Simulation summary

Task: estimate the DFT (r2SCAN) result for Nb3WMo3 (Fmm2) (-2.25% uniaxial strain along [010]).
Answer: largest Nb–ligand distance in the first coordination shell 3.317 Å and average lateral strain 0.817 %

Q: What does DFT (PBEsol) give for VGe2 (I4/mmm)?
A: The ΔHf is -0.2 eV atom⁻¹.

Q: What does DFT (r2SCAN) give for HfSn3S6Se2 (P3m1) (remark: doubtful: it includes the strain energy of another functional's geometry)?
A: The ΔHf is -0.8 eV atom⁻¹.

Q: What does DFT (LDA) give for CsHgAlP2 (C2/m)?
A: The calculated lowest direct band-gap energy E_dir is 0.469 eV.

Task: estimate the DFT (r2SCAN) result for Hf5Ir (Cmmm) (under 4 GPa).
Answer: unit-cell edge length a 4.824 Å, unit cell dimension b 9.933 Å, c 4.836 Å, calculated density 15.55 g/cm³, mean nearest-neighbour (NN) spacing 2.867 Å and mean distance between the hafnium site and the 8 closest atoms 2.940 Å

Q: What does DFT (PBEsol) give for FeMnO3 (P21/m)?
A: The calculated density is 5.170 g/cm³, the mean nearest-neighbour (NN) spacing is 1.928 Å, the unit-cell edge length a is 5.204 Å, the unit cell dimension b is 2.872 Å, the c is 6.963 Å and the lattice parameter β (conventional cell) is 101.4 deg.
Experimentally, FeMnO3 (bixbyite, Ia-3) has a density of 5.032 g/cm³ (X-ray).

Task: estimate the SOGGA result for WMnSe4 (C2/m).
Answer: net magnetic moment μ 0.4 Bohr magnetons per atom

Task: estimate the HLE17 result for SO2Cl2 (Fdd2) (under 2 GPa) (remark: doubtful).
Answer: conduction-band effective mass 1.92 m_e

Task: estimate the AM05 result for Cu4Ba2SrCaBi4 (C2/m).
Answer: density of states within about 0.4 eV of the Fermi energy 0.190 states/eV per atom

Q: What does DFT (PBEsol) give for Ti6IrCo (I4/mmm)?
A: The average volume per atom is 15 Å3/atom.

Q: What does DFT (PBEsol) give for ZnPd2In (P63/mmc) (remark: doubtful)?
A: The density of states within about 0.2 eV of the Fermi energy is 0.370 states/eV per atom.

Q: What does PET-OMat-S (machine-learned potential) give for VRuCoNi (Pmmm) (lattice fixed to that of VRuCoPt)?
A: The G_VRH is 94.84 GPa, the Young's modulus (Voigt–Reuss–Hill average) is 239.5 GPa, the isotropic Poisson ratio (VRH) is 0.263, the isotropic aggregate VP is 5.883 km s⁻¹, the shear sound speed (polycrystalline) is 3.338 km s⁻¹ and the Debye temperature derived from elastic moduli is 468.1 K.

Task: estimate the hybrid DFT (HSE06) result for δ′-NbN (ε_[11-20] = -1.5%, uniaxial).
Answer: density of states within about 0.2 eV of the Fermi energy 0.132 states/eV per atom

Task: estimate the DFT (LDA) result for LiMgPtPb (F-43m).
Answer: density of states within about 0.2 eV of the Fermi energy 0.264 states/eV per atom and ⟨vF⟩ 9.655 10⁵ m/s

Task: estimate the DFT (PBEsol) result for Li2CaZrAs4 (P4mm) (+1.5% biaxial strain in the (110) plane).
Answer: average volume per atom 19 Å3/atom

Q: What does DFT (r2SCAN) give for LaPtIn4Ga2 (P4/mmm) (-1.5% biaxial strain in the (001) plane)?
A: The unit-cell edge length a is 4.523 Å, the c is 8.809 Å, the calculated density is 8.595 g/cm³, the mean nearest-neighbour (NN) spacing is 2.748 Å, the shortest bond length from Ga to its first coordination sphere is 2.402 Å and the largest Ga–ligand distance in the first coordination shell is 2.402 Å.